Calculated properties

TmVO3 (Pnma) by r2SCAN -> bulk elastic modulus 207 GPa
Ti8C3N (R-3m) by r2SCAN -> bulk elastic modulus 149 GPa
rhombohedral InAsTe₂ (R-3m) by r2SCAN+rVV10 -> bulk elastic modulus 47 GPa
monoclinic InAsTe₃ (P2₁/c) by r2SCAN+rVV10 -> bulk elastic modulus 14 GPa
orthorhombic Ba₂Sb₂O₇ (Imma) by r2SCAN -> bulk elastic modulus 139 GPa
Ba4Ir2O9 (P-62m) by r2SCAN -> bulk elastic modulus 87 GPa
monoclinic Ta₅NbC₆ (C2/m) by PBEsol -> bulk elastic modulus 341 GPa
SrIn6 (P4/nbm) by r2SCAN+rVV10 -> bulk elastic modulus 43 GPa